Calculated properties

| Compound | Space group | System | Method | Remark | γ_surf [J/m^2] | lab value |
|---|---|---|---|---|---|---|
| PtPdGeSi | Pmn21 | (100) surface, 7.2 Å film | SCAN | doubtful: it includes the strain energy of another functional's geometry | 1.48 | - |
| Ti₃Cr₃S(010) surface | Cm, No. 8 | 7.6 Å film | PBE | doubtful: it includes the strain energy of another functional's geometry | 1.66 | - |
| MgPb(100) surface | Pmma, No. 51 | 13.3 Å film | PBEsol | - | 0.47 | - |
| In₂AlP₂As(010) surface | Cm, No. 8 | 8.2 Å film | r²SCAN | - | 0.73 | - |
| GaAl₃Sb₄(112̄0) surface | R3m, No. 160 | 8.8 Å film | PBE | - | 0.50 | - |
| Mg2CdZnO4 | Amm2 | (010) surface, 4.0 Å film | PBE+D3 | doubtful: it includes the strain energy of another functional's geometry | 3.06 | - |
| ZnSiN2 | R3m | (11-20) surface, 4.6 Å film | optB88-vdW | doubtful: it includes the strain energy of another functional's geometry | 1.76 | - |
| MgZn2-type ZrRu₂(101̄0) surface | - | 8.9 Å film | PBEsol | - | 2.74 | - |
| TiNbC₂(112̄0) surface | R3̄m, No. 166 | 6.2 Å film | PBE | doubtful: it includes the strain energy of another functional's geometry | 3.39 | - |
| La₃Mg(111) surface | Pm3̄m, No. 221 | 5.8 Å film | PBEsol | - | 0.82 | - |
| Ga₂AlPAs₂(112̄0) surface | P3m1, No. 156 | 8.0 Å film | SevenNet-l3i5 (machine-learned potential) | - | 0.64 | - |
| ThCr2Si2-type BaZn₂As₂(101) surface | - | 3.9 Å film | PET-OMAD-S (machine-learned potential) | - | 0.58 | - |
| beta-tin Si | I41/amd | (001) surface, 9.8 Å film | r²SCAN | doubtful: it includes the strain energy of another functional's geometry | 0.95 | Si (Fd-3m): surface energy = 1.24 J/m² |
| Mg₃Zn₂O₅(100) surface | C2/m, No. 12 | 4.4 Å film | PBE+D3 | doubtful: it includes the strain energy of another functional's geometry | 2.85 | - |
| TaCrC2 | P-6m2 | (11-20) surface, 7.2 Å film | PET-OMAD-S (machine-learned potential) | - | 1.50 | - |
| FeB-type YNi(010) surface | Pnma, No. 62 | 4.1 Å film | PBEsol | - | 1.37 | - |
| Ir₂NiSi₆(100) surface | I4/mmm, No. 139 | 5.9 Å film | PET-OMat-S (machine-learned potential) | - | 1.29 | - |
| AgAl(112̄0) surface | R3̄m, No. 166 | 4.4 Å film | LDA | - | 1.26 | - |
| Ru₃Sb(111) surface | Pm3̄m, No. 221 | 4.5 Å film | RPBE | doubtful: it includes the strain energy of another functional's geometry | 0.88 | - |
| SnGeO₄(100) surface | P4̄2₁m, No. 113 | 9.2 Å film | optB88-vdW | doubtful: it includes the strain energy of another functional's geometry | 1.10 | - |
| TiO₂ (titanium dioxide) | Pnma, No. 62 | (001) slab, 13.5 Å film | PBEsol | - | 0.80 | TiO2 (rutile, P42/mnm): mean surface energy = 2.2 J/m² (surface enthalpy) |
| rhombohedral lithium niobate(112̄0) surface | R3c, No. 161 | 5.1 Å film | MACE-MPA-0+D3(BJ) (machine-learned potential) | - | 1.16 | - |
| CoPtGeSi(100) surface | P2₁, No. 4 | 4.8 Å film | PBEsol | doubtful: it includes the strain energy of another functional's geometry | 0.99 | - |
| KLuF₄ (potassium lutetium tetrafluoride) | R3̄m, No. 166 | (112̄0) slab, 5.8 Å film | MACE-MPA-0 (machine-learned potential) | - | 0.33 | - |